Relaxed structures from a DFT study of the reaction O-H* + O-Sn(iPr)(NMe2)2* → (O)2Sn(iPr)(NMe2)* + HNMe2 (later ligand exchange; following O-H* + Sn(iPr)(NMe2)3 → O-Sn(iPr)(NMe2)2* + HNMe2; the grafted Sn is bonded to one O of the surface) on hydroxylated rutile SnO2(110), with 4.7 terminal OH and 4.7 bridging OH per nm²

They can include metastable forms and reference structures, such as a clean host or a free molecule. Learned potentials proposed many of the starting structures, and made any amorphous part.

A slab (C7H42N2O108Sn49), relaxed in r2SCAN+rVV10 with the first 90 atoms held:
208
Lattice="11.7086 0 0 4.0184 10.9974 0 0 0 32.5" pbc="T T F"
H 0.828 0.143 6.003
H 3.453 1.976 6.006
H 6.062 3.806 6
H 8.692 5.643 6.003
H 11.317 7.475 6.007
H 13.927 9.304 6.001
O 2.922 1.295 6.444
O 5.537 3.125 6.444
O 8.164 4.962 6.444
O 10.786 6.794 6.445
O 13.402 8.622 6.445
O 4.319 10.459 6.444
H 6.565 1.755 6.693
H 9.187 3.588 6.692
H 11.807 5.422 6.694
H 2.718 7.256 6.695
H 5.341 9.089 6.694
H 7.963 10.921 6.693
O 7.095 1.01 7.107
O 9.716 2.843 7.107
O 12.337 4.676 7.109
O 3.249 6.51 7.108
O 5.871 8.343 7.108
O 8.492 10.176 7.108
O 9.669 0.12 8.24
O 12.29 1.953 8.241
O 3.202 3.786 8.242
O 5.824 5.618 8.24
O 8.445 7.452 8.241
O 11.066 9.284 8.242
Sn 2.659 1.777 8.392
Sn 5.279 3.61 8.392
Sn 7.901 5.443 8.391
Sn 10.522 7.275 8.392
Sn 13.143 9.109 8.392
Sn 4.056 10.942 8.392
Sn 8.5 1.793 8.464
Sn 11.122 3.626 8.466
Sn 2.034 5.459 8.466
Sn 4.655 7.292 8.465
Sn 7.277 9.125 8.466
Sn 9.898 10.958 8.466
O 4.719 1.633 8.638
O 7.339 3.466 8.635
O 9.961 5.299 8.638
O 12.582 7.132 8.638
O 3.494 8.965 8.635
O 6.116 10.798 8.637
O 7.262 0.776 9.745
O 9.883 2.609 9.745
O 12.504 4.442 9.746
O 3.417 6.274 9.746
O 6.038 8.107 9.745
O 8.659 9.94 9.746
O 11.658 0.071 10.449
O 5.192 3.738 10.449
O 7.813 5.57 10.449
O 2.571 1.904 10.45
O 10.434 7.403 10.45
O 13.056 9.236 10.45
Sn 1.314 0.911 11.747
O 5.114 1.058 11.712
Sn 3.936 2.744 11.747
O 7.735 2.891 11.712
Sn 6.556 4.577 11.747
O 10.356 4.724 11.713
Sn 9.178 6.41 11.747
O 12.977 6.557 11.713
Sn 11.799 8.243 11.747
O 3.89 8.39 11.713
Sn 14.42 10.076 11.748
O 6.511 10.223 11.714
Sn 7.173 0.904 11.802
Sn 9.794 2.737 11.802
Sn 12.415 4.57 11.802
Sn 3.328 6.403 11.802
Sn 5.949 8.236 11.802
Sn 8.57 10.069 11.802
O 9.226 0.759 11.857
O 11.847 2.592 11.857
O 2.76 4.425 11.858
O 5.381 6.258 11.858
O 8.002 8.091 11.858
O 10.623 9.924 11.857
O 2.657 1.782 13.054
O 5.278 3.615 13.054
O 7.899 5.448 13.054
O 10.52 7.28 13.054
O 13.141 9.114 13.054
O 4.054 10.947 13.054
O 7.118 0.976 13.849
O 9.74 2.812 13.847
O 12.364 4.646 13.847
O 3.279 6.478 13.85
O 5.9 8.309 13.853
O 8.519 10.14 13.852
O 9.642 0.166 15.039
O 12.261 1.999 15.036
O 3.175 3.832 15.041
O 5.797 5.665 15.043
O 8.417 7.496 15.044
O 11.039 9.33 15.044
Sn 11.695 0.021 15.098
Sn 2.605 1.854 15.098
Sn 5.227 3.687 15.097
Sn 11.086 3.679 15.149
Sn 7.848 5.52 15.098
Sn 10.469 7.353 15.097
Sn 13.092 9.186 15.097
Sn 5.84 0.012 15.163
O 4.665 1.7 15.191
Sn 8.465 1.846 15.15
O 7.287 3.533 15.194
O 9.907 5.365 15.195
Sn 13.71 5.515 15.154
O 12.529 7.199 15.192
Sn 4.623 7.347 15.161
O 3.442 9.031 15.191
Sn 7.242 9.179 15.166
O 6.063 10.865 15.191
O 12.451 4.515 16.446
O 7.217 0.85 16.451
O 9.831 2.685 16.451
O 3.367 6.348 16.457
O 5.989 8.177 16.466
O 8.613 10.003 16.464
O 11.603 0.152 17.15
O 2.505 1.991 17.151
O 5.137 3.825 17.152
O 7.756 5.653 17.159
O 10.376 7.482 17.154
O 13.003 9.318 17.153
O 5.062 1.128 18.219
O 12.918 6.62 18.248
O 6.471 10.295 18.241
O 7.685 2.961 18.271
O 10.304 4.788 18.274
O 3.832 8.451 18.257
Sn 1.281 0.96 18.434
Sn 3.899 2.794 18.424
Sn 6.518 4.63 18.433
Sn 9.143 6.464 18.427
Sn 11.765 8.297 18.427
Sn 14.385 10.13 18.433
Sn 7.115 0.98 18.504
Sn 9.744 2.809 18.506
Sn 12.367 4.642 18.496
Sn 3.273 6.483 18.517
Sn 5.891 8.318 18.531
Sn 8.515 10.152 18.535
O 9.191 0.805 18.672
O 11.819 2.638 18.67
O 2.732 4.469 18.657
O 5.352 6.304 18.69
O 7.973 8.136 18.709
O 10.596 9.965 18.66
O 2.694 1.743 19.787
O 5.31 3.566 19.785
O 7.933 5.41 19.799
O 10.559 7.234 19.788
O 13.171 9.071 19.794
O 4.078 10.906 19.777
H 3.25 0.998 20.192
H 5.847 2.81 20.184
H 8.465 4.656 20.198
H 11.094 6.483 20.188
H 13.696 8.312 20.196
H 4.628 10.124 20.15
O 5.532 8.863 20.411
O 6.81 1.44 20.453
O 9.483 3.287 20.464
O 12.117 5.126 20.455
O 2.915 6.9 20.47
O 8.343 10.752 20.457
H 6.163 0.799 20.796
H 2.282 6.239 20.795
H 8.95 2.604 20.895
H 11.589 4.442 20.892
H 8.037 10.1 21.153
H 5.196 5.66 21.348
H 8.214 7.427 21.383
H 0.571 1.06 21.975
H 9.578 8.33 22.036
C 8.571 7.962 22.265
H 2.214 0.604 22.437
H 6.587 5.525 22.432
C 5.497 5.596 22.393
Sn 5.675 8.642 22.367
N 7.684 9.081 22.575
H 14.419 10.559 22.555
C 1.175 0.61 22.775
H 5.092 4.66 22.794
H 3.887 6.83 23.092
H 8.658 7.245 23.096
N 4.747 10.269 23.117
C 4.974 6.776 23.199
C 15.036 10.219 23.402
H 9.097 10.226 23.624
H 1.113 1.271 23.651
H 14.724 9.203 23.656
C 8.117 9.762 23.79
H 7.412 10.545 24.068
H 14.795 10.861 24.26
H 8.219 9.076 24.645
C 5.362 6.714 24.672
H 6.448 6.701 24.799
H 4.975 5.794 25.123
H 4.968 7.556 25.245

A slab (C5H35NO108Sn49), relaxed in r2SCAN+rVV10 with the first 90 atoms held:
198
Lattice="11.7086 0 0 4.0184 10.9974 0 0 0 32.5" pbc="T T F"
H 0.828 0.143 6.003
H 3.453 1.976 6.006
H 6.062 3.806 6
H 8.692 5.643 6.003
H 11.317 7.475 6.007
H 13.927 9.304 6.001
O 2.922 1.295 6.444
O 5.537 3.125 6.444
O 8.164 4.962 6.444
O 10.786 6.794 6.445
O 13.402 8.622 6.445
O 4.319 10.459 6.444
H 6.565 1.755 6.693
H 9.187 3.588 6.692
H 11.807 5.422 6.694
H 2.718 7.256 6.695
H 5.341 9.089 6.694
H 7.963 10.921 6.693
O 7.095 1.01 7.107
O 9.716 2.843 7.107
O 12.337 4.676 7.109
O 3.249 6.51 7.108
O 5.871 8.343 7.108
O 8.492 10.176 7.108
O 9.669 0.12 8.24
O 12.29 1.953 8.241
O 3.202 3.786 8.242
O 5.824 5.618 8.24
O 8.445 7.452 8.241
O 11.066 9.284 8.242
Sn 2.659 1.777 8.392
Sn 5.279 3.61 8.392
Sn 7.901 5.443 8.391
Sn 10.522 7.275 8.392
Sn 13.143 9.109 8.392
Sn 4.056 10.942 8.392
Sn 8.5 1.793 8.464
Sn 11.122 3.626 8.466
Sn 2.034 5.459 8.466
Sn 4.655 7.292 8.465
Sn 7.277 9.125 8.466
Sn 9.898 10.958 8.466
O 4.719 1.633 8.638
O 7.339 3.466 8.635
O 9.961 5.299 8.638
O 12.582 7.132 8.638
O 3.494 8.965 8.635
O 6.116 10.798 8.637
O 7.262 0.776 9.745
O 9.883 2.609 9.745
O 12.504 4.442 9.746
O 3.417 6.274 9.746
O 6.038 8.107 9.745
O 8.659 9.94 9.746
O 11.658 0.071 10.449
O 5.192 3.738 10.449
O 7.813 5.57 10.449
O 2.571 1.904 10.45
O 10.434 7.403 10.45
O 13.056 9.236 10.45
Sn 1.314 0.911 11.747
O 5.114 1.058 11.712
Sn 3.936 2.744 11.747
O 7.735 2.891 11.712
Sn 6.556 4.577 11.747
O 10.356 4.724 11.713
Sn 9.178 6.41 11.747
O 12.977 6.557 11.713
Sn 11.799 8.243 11.747
O 3.89 8.39 11.713
Sn 14.42 10.076 11.748
O 6.511 10.223 11.714
Sn 7.173 0.904 11.802
Sn 9.794 2.737 11.802
Sn 12.415 4.57 11.802
Sn 3.328 6.403 11.802
Sn 5.949 8.236 11.802
Sn 8.57 10.069 11.802
O 9.226 0.759 11.857
O 11.847 2.592 11.857
O 2.76 4.425 11.858
O 5.381 6.258 11.858
O 8.002 8.091 11.858
O 10.623 9.924 11.857
O 2.657 1.782 13.054
O 5.278 3.615 13.054
O 7.899 5.448 13.054
O 10.52 7.28 13.054
O 13.141 9.114 13.054
O 4.054 10.947 13.054
O 7.121 0.978 13.847
O 9.745 2.811 13.848
O 5.897 8.307 13.849
O 8.519 10.143 13.847
O 12.366 4.643 13.851
O 3.276 6.474 13.851
O 9.639 0.164 15.043
O 12.264 2 15.045
O 3.176 3.83 15.045
O 5.795 5.663 15.045
O 8.42 7.498 15.044
O 11.039 9.33 15.04
Sn 11.693 0.022 15.098
Sn 8.466 1.846 15.149
Sn 2.608 1.852 15.098
Sn 5.227 3.686 15.099
Sn 7.848 5.521 15.097
Sn 10.473 7.351 15.1
Sn 13.091 9.183 15.101
Sn 5.846 0.013 15.152
O 4.667 1.699 15.193
O 7.287 3.533 15.195
Sn 11.088 3.682 15.159
O 9.907 5.366 15.192
Sn 13.708 5.51 15.162
O 12.531 7.197 15.194
Sn 4.618 7.345 15.158
O 3.442 9.032 15.191
Sn 7.242 9.178 15.152
O 6.063 10.863 15.191
O 9.83 2.677 16.447
O 5.997 8.171 16.449
O 7.21 0.851 16.453
O 12.45 4.522 16.463
O 3.366 6.346 16.462
O 8.612 10.016 16.451
O 11.599 0.156 17.152
O 2.521 1.984 17.154
O 5.136 3.816 17.158
O 7.754 5.653 17.154
O 10.388 7.482 17.157
O 12.995 9.309 17.16
O 10.29 4.782 18.238
O 3.851 8.464 18.221
O 6.463 10.297 18.239
O 5.064 1.127 18.277
O 7.682 2.953 18.267
O 12.925 6.62 18.295
Sn 1.279 0.966 18.426
Sn 3.895 2.8 18.439
Sn 6.523 4.627 18.425
Sn 9.146 6.461 18.43
Sn 14.388 10.121 18.428
Sn 7.124 0.976 18.508
Sn 9.744 2.807 18.498
Sn 12.358 4.645 18.53
Sn 3.267 6.48 18.523
Sn 5.904 8.323 18.499
Sn 11.761 8.292 18.451
Sn 8.52 10.146 18.506
O 9.2 0.799 18.668
O 11.815 2.631 18.658
O 2.726 4.468 18.667
O 5.359 6.301 18.706
O 7.98 8.136 18.659
O 10.595 9.97 18.678
O 2.683 1.742 19.794
O 5.312 3.576 19.799
O 7.928 5.406 19.795
O 10.545 7.231 19.798
O 13.181 9.068 19.797
O 4.092 10.902 19.789
H 3.213 0.99 20.198
H 5.844 2.821 20.199
H 8.463 4.656 20.196
H 11.071 6.464 20.202
H 13.71 8.306 20.196
H 4.637 10.16 20.187
O 3.023 6.968 20.449
O 6.867 1.463 20.462
O 9.479 3.29 20.454
O 11.974 5.079 20.461
O 5.648 8.759 20.45
O 8.224 10.603 20.458
H 11.369 4.408 20.813
H 7.636 9.931 20.837
H 6.343 0.779 20.903
H 8.947 2.607 20.886
H 5.935 5.255 21.566
Sn 4.563 7.511 21.575
H 7.618 6.981 22.201
C 5.731 5.908 22.416
H 15.408 10.883 22.623
H 13.374 9.387 22.67
H 13.617 7.657 22.943
N 3.689 8.774 22.885
H 5.284 10.142 22.882
H 3.999 4.73 23.024
C 7.035 6.468 22.968
C 13.991 8.649 23.205
C 4.231 10.086 23.165
H 7.652 5.651 23.36
C 4.905 5.162 23.455
H 6.858 7.165 23.793
H 5.496 4.342 23.877
H 4.16 10.311 24.238
H 4.614 5.814 24.282
H 13.827 8.799 24.281

A slab (C5H35NO108Sn49), relaxed in r2SCAN+rVV10 with the first 90 atoms held:
198
Lattice="11.7086 0 0 4.0184 10.9974 0 0 0 32.5" pbc="T T F"
H 0.828 0.143 6.003
H 3.453 1.976 6.006
H 6.062 3.806 6
H 8.692 5.643 6.003
H 11.317 7.475 6.007
H 13.927 9.304 6.001
O 2.922 1.295 6.444
O 5.537 3.125 6.444
O 8.164 4.962 6.444
O 10.786 6.794 6.445
O 13.402 8.622 6.445
O 4.319 10.459 6.444
H 6.565 1.755 6.693
H 9.187 3.588 6.692
H 11.807 5.422 6.694
H 2.718 7.256 6.695
H 5.341 9.089 6.694
H 7.963 10.921 6.693
O 7.095 1.01 7.107
O 9.716 2.843 7.107
O 12.337 4.676 7.109
O 3.249 6.51 7.108
O 5.871 8.343 7.108
O 8.492 10.176 7.108
O 9.669 0.12 8.24
O 12.29 1.953 8.241
O 3.202 3.786 8.242
O 5.824 5.618 8.24
O 8.445 7.452 8.241
O 11.066 9.284 8.242
Sn 2.659 1.777 8.392
Sn 5.279 3.61 8.392
Sn 7.901 5.443 8.391
Sn 10.522 7.275 8.392
Sn 13.143 9.109 8.392
Sn 4.056 10.942 8.392
Sn 8.5 1.793 8.464
Sn 11.122 3.626 8.466
Sn 2.034 5.459 8.466
Sn 4.655 7.292 8.465
Sn 7.277 9.125 8.466
Sn 9.898 10.958 8.466
O 4.719 1.633 8.638
O 7.339 3.466 8.635
O 9.961 5.299 8.638
O 12.582 7.132 8.638
O 3.494 8.965 8.635
O 6.116 10.798 8.637
O 7.262 0.776 9.745
O 9.883 2.609 9.745
O 12.504 4.442 9.746
O 3.417 6.274 9.746
O 6.038 8.107 9.745
O 8.659 9.94 9.746
O 11.658 0.071 10.449
O 5.192 3.738 10.449
O 7.813 5.57 10.449
O 2.571 1.904 10.45
O 10.434 7.403 10.45
O 13.056 9.236 10.45
Sn 1.314 0.911 11.747
O 5.114 1.058 11.712
Sn 3.936 2.744 11.747
O 7.735 2.891 11.712
Sn 6.556 4.577 11.747
O 10.356 4.724 11.713
Sn 9.178 6.41 11.747
O 12.977 6.557 11.713
Sn 11.799 8.243 11.747
O 3.89 8.39 11.713
Sn 14.42 10.076 11.748
O 6.511 10.223 11.714
Sn 7.173 0.904 11.802
Sn 9.794 2.737 11.802
Sn 12.415 4.57 11.802
Sn 3.328 6.403 11.802
Sn 5.949 8.236 11.802
Sn 8.57 10.069 11.802
O 9.226 0.759 11.857
O 11.847 2.592 11.857
O 2.76 4.425 11.858
O 5.381 6.258 11.858
O 8.002 8.091 11.858
O 10.623 9.924 11.857
O 2.657 1.782 13.054
O 5.278 3.615 13.054
O 7.899 5.448 13.054
O 10.52 7.28 13.054
O 13.141 9.114 13.054
O 4.054 10.947 13.054
O 7.124 0.979 13.847
O 3.275 6.474 13.848
O 5.898 8.31 13.848
O 8.518 10.143 13.847
O 9.745 2.81 13.851
O 12.364 4.641 13.851
O 9.642 0.167 15.044
O 12.263 1.998 15.044
O 3.173 3.83 15.044
O 5.799 5.665 15.044
O 8.418 7.498 15.04
O 11.037 9.328 15.042
Sn 5.845 0.013 15.148
Sn 11.694 0.021 15.099
Sn 2.607 1.852 15.099
Sn 5.226 3.688 15.098
Sn 7.851 5.52 15.1
Sn 4.621 7.346 15.149
Sn 10.47 7.35 15.101
Sn 13.09 9.187 15.098
O 4.666 1.7 15.193
Sn 8.467 1.85 15.159
O 7.286 3.534 15.193
Sn 11.087 3.678 15.162
O 9.908 5.364 15.195
Sn 13.704 5.511 15.16
O 12.53 7.199 15.19
O 3.441 9.031 15.192
Sn 7.243 9.177 15.154
O 6.063 10.862 15.191
O 7.21 0.844 16.446
O 3.379 6.34 16.446
O 9.83 2.691 16.464
O 12.446 4.519 16.463
O 5.991 8.175 16.452
O 8.609 10.016 16.451
O 11.605 0.155 17.155
O 2.517 1.98 17.155
O 5.134 3.821 17.154
O 7.767 5.651 17.16
O 10.374 7.474 17.158
O 12.994 9.322 17.153
O 7.672 2.947 18.234
O 12.938 6.638 18.219
O 3.842 8.46 18.241
O 5.062 1.124 18.27
O 10.31 4.788 18.316
O 6.46 10.296 18.258
Sn 1.275 0.971 18.436
Sn 3.898 2.797 18.431
Sn 6.527 4.624 18.423
Sn 11.76 8.29 18.429
Sn 14.385 10.125 18.425
Sn 7.123 0.975 18.497
Sn 9.739 2.81 18.53
Sn 12.362 4.649 18.529
Sn 3.268 6.476 18.496
Sn 9.144 6.46 18.455
Sn 5.901 8.321 18.506
Sn 8.519 10.145 18.507
O 9.197 0.795 18.663
O 11.814 2.64 18.672
O 2.732 4.465 18.654
O 5.355 6.3 18.702
O 7.976 8.137 18.675
O 10.594 9.968 18.668
O 2.687 1.746 19.795
O 5.31 3.574 19.795
O 7.924 5.393 19.799
O 10.558 7.241 19.799
O 13.172 9.067 19.791
O 4.085 10.901 19.79
H 3.216 0.997 20.201
H 5.84 2.819 20.194
H 8.453 4.622 20.199
H 11.103 6.485 20.202
H 13.686 8.308 20.193
H 4.623 10.157 20.192
O 6.863 1.462 20.453
O 9.345 3.25 20.458
O 12.113 5.182 20.457
O 2.978 6.876 20.451
O 5.61 8.734 20.457
O 8.243 10.613 20.461
H 8.745 2.575 20.813
H 12.955 5.551 20.768
H 6.344 0.776 20.896
H 7.68 9.935 20.863
H 5.918 5.229 21.564
Sn 4.527 7.474 21.567
H 7.581 6.971 22.2
C 5.705 5.88 22.413
H 15.28 10.831 22.573
H 13.29 9.267 22.651
H 5.179 10.141 22.836
N 3.626 8.725 22.871
H 3.986 4.68 23.021
C 7.002 6.455 22.968
H 13.59 7.555 22.983
C 4.129 10.059 23.125
C 13.934 8.568 23.205
H 7.626 5.644 23.36
C 4.885 5.127 23.452
H 6.816 7.15 23.791
H 5.485 4.316 23.877
H 4.056 10.299 24.194
H 4.582 5.777 24.276
H 13.773 8.748 24.276

A slab (C5H35NO108Sn49), relaxed in r2SCAN+rVV10 with the first 90 atoms held:
198
Lattice="11.7086 0 0 4.0184 10.9974 0 0 0 32.5" pbc="T T F"
H 0.828 0.143 6.003
H 3.453 1.976 6.006
H 6.062 3.806 6
H 8.692 5.643 6.003
H 11.317 7.475 6.007
H 13.927 9.304 6.001
O 2.922 1.295 6.444
O 5.537 3.125 6.444
O 8.164 4.962 6.444
O 10.786 6.794 6.445
O 13.402 8.622 6.445
O 4.319 10.459 6.444
H 6.565 1.755 6.693
H 9.187 3.588 6.692
H 11.807 5.422 6.694
H 2.718 7.256 6.695
H 5.341 9.089 6.694
H 7.963 10.921 6.693
O 7.095 1.01 7.107
O 9.716 2.843 7.107
O 12.337 4.676 7.109
O 3.249 6.51 7.108
O 5.871 8.343 7.108
O 8.492 10.176 7.108
O 9.669 0.12 8.24
O 12.29 1.953 8.241
O 3.202 3.786 8.242
O 5.824 5.618 8.24
O 8.445 7.452 8.241
O 11.066 9.284 8.242
Sn 2.659 1.777 8.392
Sn 5.279 3.61 8.392
Sn 7.901 5.443 8.391
Sn 10.522 7.275 8.392
Sn 13.143 9.109 8.392
Sn 4.056 10.942 8.392
Sn 8.5 1.793 8.464
Sn 11.122 3.626 8.466
Sn 2.034 5.459 8.466
Sn 4.655 7.292 8.465
Sn 7.277 9.125 8.466
Sn 9.898 10.958 8.466
O 4.719 1.633 8.638
O 7.339 3.466 8.635
O 9.961 5.299 8.638
O 12.582 7.132 8.638
O 3.494 8.965 8.635
O 6.116 10.798 8.637
O 7.262 0.776 9.745
O 9.883 2.609 9.745
O 12.504 4.442 9.746
O 3.417 6.274 9.746
O 6.038 8.107 9.745
O 8.659 9.94 9.746
O 11.658 0.071 10.449
O 5.192 3.738 10.449
O 7.813 5.57 10.449
O 2.571 1.904 10.45
O 10.434 7.403 10.45
O 13.056 9.236 10.45
Sn 1.314 0.911 11.747
O 5.114 1.058 11.712
Sn 3.936 2.744 11.747
O 7.735 2.891 11.712
Sn 6.556 4.577 11.747
O 10.356 4.724 11.713
Sn 9.178 6.41 11.747
O 12.977 6.557 11.713
Sn 11.799 8.243 11.747
O 3.89 8.39 11.713
Sn 14.42 10.076 11.748
O 6.511 10.223 11.714
Sn 7.173 0.904 11.802
Sn 9.794 2.737 11.802
Sn 12.415 4.57 11.802
Sn 3.328 6.403 11.802
Sn 5.949 8.236 11.802
Sn 8.57 10.069 11.802
O 9.226 0.759 11.857
O 11.847 2.592 11.857
O 2.76 4.425 11.858
O 5.381 6.258 11.858
O 8.002 8.091 11.858
O 10.623 9.924 11.857
O 2.657 1.782 13.054
O 5.278 3.615 13.054
O 7.899 5.448 13.054
O 10.52 7.28 13.054
O 13.141 9.114 13.054
O 4.054 10.947 13.054
O 7.121 0.978 13.847
O 9.745 2.811 13.847
O 5.898 8.306 13.848
O 8.519 10.142 13.847
O 12.367 4.642 13.851
O 3.277 6.473 13.851
O 9.639 0.164 15.042
O 12.263 1.999 15.046
O 3.176 3.83 15.045
O 5.795 5.662 15.046
O 8.42 7.498 15.044
O 11.04 9.33 15.041
Sn 11.693 0.021 15.1
Sn 8.466 1.846 15.149
Sn 2.608 1.852 15.098
Sn 5.228 3.685 15.099
Sn 7.849 5.521 15.097
Sn 10.473 7.351 15.1
Sn 13.092 9.183 15.103
Sn 5.846 0.013 15.152
O 4.667 1.699 15.191
O 7.287 3.532 15.193
Sn 11.089 3.682 15.159
O 9.907 5.365 15.19
Sn 13.709 5.51 15.162
O 12.531 7.197 15.194
Sn 4.618 7.344 15.157
O 3.442 9.031 15.19
Sn 7.242 9.178 15.152
O 6.062 10.863 15.19
O 9.83 2.677 16.446
O 5.995 8.172 16.448
O 8.612 10.017 16.449
O 7.21 0.851 16.452
O 12.45 4.522 16.462
O 3.366 6.348 16.462
O 11.598 0.153 17.155
O 2.522 1.983 17.153
O 5.137 3.813 17.158
O 7.756 5.65 17.154
O 10.39 7.48 17.156
O 12.999 9.309 17.162
O 10.291 4.781 18.237
O 3.851 8.465 18.233
O 6.464 10.296 18.236
O 5.064 1.126 18.278
O 7.682 2.952 18.267
O 12.926 6.619 18.296
Sn 1.28 0.965 18.424
Sn 3.896 2.799 18.439
Sn 6.524 4.626 18.424
Sn 9.147 6.46 18.429
Sn 11.762 8.291 18.449
Sn 14.387 10.122 18.438
Sn 7.124 0.975 18.508
Sn 9.744 2.807 18.497
Sn 12.359 4.644 18.53
Sn 3.269 6.478 18.524
Sn 5.906 8.321 18.5
Sn 8.52 10.145 18.504
O 9.199 0.8 18.667
O 11.816 2.631 18.655
O 2.726 4.465 18.662
O 5.36 6.299 18.697
O 7.983 8.135 18.65
O 10.594 9.969 18.675
O 2.684 1.741 19.794
O 5.313 3.577 19.8
O 7.927 5.406 19.796
O 10.545 7.229 19.798
O 13.169 9.073 19.799
O 4.087 10.921 19.791
H 3.213 0.988 20.197
H 5.844 2.822 20.199
H 8.462 4.656 20.196
H 11.071 6.461 20.2
H 13.7 8.326 20.211
H 4.611 10.184 20.215
O 5.676 8.743 20.449
O 6.868 1.461 20.463
O 9.478 3.291 20.453
O 11.974 5.075 20.461
O 3.027 6.944 20.45
O 8.221 10.595 20.458
H 11.368 4.404 20.811
H 7.63 9.922 20.829
H 6.346 0.775 20.903
H 8.946 2.606 20.884
H 5.87 5.295 21.591
Sn 4.536 7.554 21.575
H 7.589 6.987 22.209
C 5.689 5.945 22.449
N 3.54 9.026 22.544
H 13.469 7.919 22.668
H 5.222 10.276 22.686
C 7.011 6.479 22.983
H 11.376 0.048 23.085
H 3.944 4.794 23.068
H 13.311 9.634 23.06
C 13.965 8.758 23.16
C 4.259 10.114 23.176
H 7.619 5.648 23.359
C 4.864 5.201 23.49
H 6.863 7.173 23.815
H 5.445 4.363 23.891
H 14.047 8.53 24.235
H 4.441 9.942 24.249
H 4.598 5.844 24.333
